Within r2SCAN+rVV10, polar orthorhombic HfO2 (space group 29) with cation-site In at 6.25% and compensating O vacancies on 1.56% of the O sublattice (biaxially strained (-2%) (001) film, single Hf30In2O63 SQS, coherent polarization reversal through the tetragonal structure) (remark: not checked against measurements) is found to have a polarisation switching barrier of 64.3 meV per formula unit, a ΔE between final and initial polarization states, E_final − E_initial, with dopants kept on their original sites of -3.8 meV per formula unit and a ferroelectric polarization P_s along c, half of the total reversal 2P_s of 55.7 μC/cm².